1. ZrAgAl2 in P4/mmm, No. 123: r2SCAN meta-GGA (remark: metallic, and in good metals electrons carry most of the heat) electronic thermal conductivity by Wiedemann Franz at 300 K 55 W/(m K), bulk over shear modulus 1.75, longitudinal sound speed 5.78 km/s, transverse sound speed 3.29 km/s, mean sound speed 3.66 km/s, Debye temperature 418 K, minimum lattice thermal conductivity 1.0 W/(m K)
2. Cu3Al in P6_3/mmc, No. 194: r2SCAN meta-GGA (remark: metallic, and in good metals electrons carry most of the heat) electronic thermal conductivity by Wiedemann Franz at 300 K 170 W/(m K), bulk over shear modulus 2.77, longitudinal sound speed 5.48 km/s, transverse sound speed 2.71 km/s, mean sound speed 3.04 km/s, Debye temperature 394 K, minimum lattice thermal conductivity 1.2 W/(m K)
3. NdCoSi3 in I4mm: r2SCAN meta-GGA (remark: metallic, and in good metals electrons carry most of the heat) electronic thermal conductivity by Wiedemann Franz at 300 K 29 W/(m K), bulk over shear modulus 1.65, longitudinal sound speed 6.23 km/s, transverse sound speed 3.61 km/s, mean sound speed 4.00 km/s, Debye temperature 471 K, minimum lattice thermal conductivity 1.2 W/(m K)
4. VW4Si10 in I4/mmm, No. 139: r2SCAN meta-GGA (remark: metallic, and in good metals electrons carry most of the heat) electronic thermal conductivity by Wiedemann Franz at 300 K 34 W/(m K), bulk over shear modulus 1.15, longitudinal sound speed 7.37 km/s, transverse sound speed 4.67 km/s, mean sound speed 5.14 km/s, Debye temperature 647 K, minimum lattice thermal conductivity 1.7 W/(m K)